Calculated properties

Calculations on GaN (space group P6$_3$mc) (WZ, [2$\bar{1}$$\bar{1}$0] tension, other σ$_{ij}$ = 0) with DFT-r2SCAN yield a volume change (at 15% tensile strain) of 6.1 %, a volume change (at 17.5% tensile strain) of 6.8 %, a volume change (at 20% tensile strain) of 7.4 %, a volume change (at 22.5% tensile strain) of 7.7 %, a volume change (at 25% tensile strain) of 7.6 % and a volume change (at 26.4% tensile strain) of 7.0 %.
Calculations on an ordered alloy with Ge on 1 of 2 Si sites in Si (space group Fd$\bar{3}$m) (SiGe (F$\bar{4}$3m), uncharged cell, stretched in the [111] direction with all other strains free to relax) with DFT-r2SCAN yield a volume change (at 1% tensile strain) of 0.7 %, a volume change (at 2.5% tensile strain) of 1.8 %, a volume change (at 5% tensile strain) of 3.7 %, a volume change (at 7.5% tensile strain) of 5.7 %, a volume change (at 10% tensile strain) of 7.9 % and a volume change (at 12.5% tensile strain) of 10.1 %.
Calculations on an ordered alloy with Sc on 1 of 2 Al sites in AlN (space group P6$_3$mc) (wurtzite, charge-neutral AlScN$_2$ supercell, space group P3m1, Sc occupying entire (0001) planes, uniaxial tension along [0001], other stress components relaxed) with DFT-r2SCAN yield a volume change (at 1% tensile strain) of 0.4 %, a volume change (at 2.5% tensile strain) of 0.9 %, a volume change (at 5% tensile strain) of 2.0 %, a volume change (at 7.5% tensile strain) of 3.2 %, a volume change (at 10% tensile strain) of 4.5 % and a volume change (at 12.5% tensile strain) of 6.1 %.
With DFT-r2SCAN, we obtain for GaAs (space group F$\bar{4}$3m) (sheared along [11$\bar{2}$] on the (111) plane with hydrostatic pressure held at 8 GPa, remaining stresses relaxed, stress and strain referenced to the hydrostatically compressed crystal) a volume change (at 21% shear strain) of -1.1 %, a volume change (at 24.5% shear strain) of -1.6 %, a volume change (at 28% shear strain) of -2.2 %, a volume change (at 31.5% shear strain) of -2.8 % and a volume change (at 35% shear strain) of -3.6 %.
Calculations on C (space group Fd$\bar{3}$m) (uniaxial tension along [100] superimposed on a constant hydrostatic pressure of 4 GPa, other stress components relaxed, stress and strain relative to the hydrostatic state) with DFT-r2SCAN (remark: past the first instability in r2SCAN) yield a volume change (at 32.5% tensile strain) of 36.8 %, a volume change (at 35% tensile strain) of 40.6 %, a volume change (at 37.5% tensile strain) of 44.5 %, a volume change (at 40% tensile strain) of 48.7 % and a volume change (at 42.5% tensile strain) of 52.4 %.